Simulation summary

adsorbate-free In0.5Ga0.5As(110), etch step Cl2(g) → Cl (on 1 As) + Cl (on 1 Ga) (Cl2 breaking its Cl-Cl bond), in-plane cell area of 1.46 nm²; r2SCAN+rVV10 (remark: not checked against measurements; the alloy is an ordered stand-in); forward barrier from the starting geometry of the path 0.03 eV; ETS (relative to separated reactants) -0.67 eV; reverse barrier 2.22 eV
LaF3(0001), ligand transfer F* + ZrCl4 → Cl* + ZrFCl3, which hands Cl to a top La atom (originally bonded to 9 F), 1.33 nm² cell; RPBE//r2SCAN+rVV10 (remark: r2SCAN+rVV10 missed its lab check on barriers; a higher saddle may lie on the way; a lower path may exist); energy barrier from the adsorbed state 0.27 eV; ETS relative to the separated reactants 0.26 eV; reverse barrier from the adsorbed products 0.56 eV; overall barrier including desorption (largest rise from any state to a later one) 0.27 eV
amorphous GeO2 network, reaction Ge-O + CH3OH → Ge-OCH3 + H-O of one molecule with one Ge-O bond, at the bond with the most stable TS found; PBE0-D3(BJ) on r2SCAN+rVV10 geometries (remark: barely checked against measurements; a learned potential made the glass; probably about 0.2 eV too low, to judge by coupled cluster on molecules; the attacked bond doesn't fully break); transition-state energy above the molecule's lowest state beside the bond 0.54 eV
Si(111) with a full layer of F, one on each top Si atom, etch step ClF(g) → Cl (on the site's own Si) + F (on the site's own Si), with the surface's Si-Si (the named bond) and Si-F parted, and Si-F formed (the first reaction of ClF near the Si-Si back bond of (*Si)3SiF), cell area 1.15 nm²; r2SCAN+rVV10 (remark: this method missed its lab check on barriers; another bond may react more easily); energy barrier from the adsorbed state 0.47 eV; ETS relative to the separated reactants 0.29 eV; reverse barrier 4.30 eV; overall activation energy, taken as the largest climb from any state to a later one 0.47 eV
Si0.5Ge0.5(100)-(2×1), with one Cl on each dimer atom, etch step (*Si)GeCl3 + Cl(g) → *Si• + GeCl4(g) (Cl• breaking the last Ge-Si back bond, from the Ge side; once the site has reacted with 2 Cl2), at a site where one Ge atom starts bonded to Cl at 2.17, Cl at 2.17, Cl at 2.17, Si at 2.52 Å, 1.22 nm² cell; HSE06-D3(BJ)//r2SCAN+rVV10 with a ωB97M-V cluster correction (remark: r2SCAN+rVV10 missed its lab check on barriers; includes the strain of a crowded layer; one random arrangement of the alloy; semilocal DFT tends to lower or remove radicals' barriers); energy barrier from the adsorbed state 0.55 eV; overall barrier including desorption (largest rise from any state to a later one) 0.55 eV
monoclinic HfO2(001) hydroxylated to 7.6 bridging OH/nm², reaction O-AlMe2* + H2O → O-AlMe(OH)* + CH4 (co-reactant's ligand exchange; following O-H* + AlMe3 → O-AlMe2* + CH4; the grafted Al is bonded to two O and one OH of the surface), simulation cell of area 1.06 nm²; HSE06-D3(BJ)//r2SCAN+rVV10 (remark: r2SCAN+rVV10 missed its lab check on barriers; the barrier may be largely the molecule's release from another site); reaction barrier with respect to the adsorbed initial state 1.17 eV; energy of the transition state with respect to the infinitely separated reactants 0.17 eV; reverse barrier from the adsorbed products 1.90 eV
hydroxylated α-Al2O3(0001) (15.3 bridging OH nm⁻²), reaction O-Ta(NMe2)4* + H2O → O-Ta(NMe2)3(OH)* + HNMe2 (co-reactant's ligand exchange; following O-H* + Ta(NMe2)5 → O-Ta(NMe2)4* + HNMe2; the grafted Ta is bonded to one O of the surface), simulation cell of area 1.37 nm²; r2SCAN+rVV10 (remark: this method missed its lab check on barriers; a higher saddle may lie on the way); reaction barrier with respect to the adsorbed initial state 0.62 eV; energy of the transition state with respect to the infinitely separated reactants -0.05 eV; reverse barrier from the adsorbed products 1.30 eV
beta-Si3N4 (0001) surface, 6.0 NH2/nm² + 6.0 NH/nm², reaction N-H* + V(NMe2)4 → N-V(NMe2)3* + HNMe2 (first ligand exchange), surface supercell of 1.50 nm²; RPBE//r2SCAN+rVV10 (remark: r2SCAN+rVV10 missed its lab check on barriers); energy barrier measured from the adsorbed state 2.24 eV; TS energy vs. separated reactants 2.73 eV; reverse barrier from the adsorbed products -0.14 eV